First-principles data

- Ru2Pd2Be3 in I4/mmm: anisotropic Eliashberg theory in PBEsol anisotropic Eliashberg Tc 2.4 K
- CdPd2LuSb2 in P-4m2: anisotropic Eliashberg theory in PBEsol anisotropic Eliashberg Tc 0.0 K
- RhLaC2 in Amm2: anisotropic Eliashberg theory in PBEsol anisotropic Eliashberg Tc 0.0 K
- RhSrAs in P213: anisotropic Eliashberg theory in PBEsol anisotropic Eliashberg Tc 0.0 K
- B2 ZnY: anisotropic Eliashberg theory in PBEsol anisotropic Eliashberg Tc 4.4 K; vs measured: superconducting temperature 0.33 K
- Mg4Sc in R-3m: anisotropic Eliashberg theory in PBEsol anisotropic Eliashberg Tc 0.0 K
- La3Sb2Te in Immm: anisotropic Eliashberg theory in PBEsol anisotropic Eliashberg Tc 0.0 K
- MgPb2H in P4/nmm: anisotropic Eliashberg theory in PBEsol anisotropic Eliashberg Tc 6.3 K